1. YInBi$_{2}$ (#123): r²SCAN+rVV10 calculated VBM–CBM gap 0.00 eV
2. Nb$_{3}$CP (#63): r2SCAN Nb 4d partial density of states at the Fermi level per eV per Nb atom 0.76, C 2p partial density of states at the Fermi level per eV per C atom 0.14, P 3p partial density of states at the Fermi level per eV per P atom 0.11
3. SrLa$_{4}$In$_{5}$ (#123): r2SCAN shortest La–In bond length 3.40 Å, shortest Sr–In bond length 3.51 Å
4. In$_{2}$GaSn (#123): r2SCAN In 5s partial density of states at the Fermi level per eV per In atom 0.14, In 5p partial density of states at the Fermi level per eV per In atom 0.27, Ga 4s partial density of states at the Fermi level per eV per Ga atom 0.11, Ga 4p partial density of states at the Fermi level per eV per Ga atom 0.31, Sn 5s partial density of states at the Fermi level per eV per Sn atom 0.079, Sn 5p partial density of states at the Fermi level per eV per Sn atom 0.43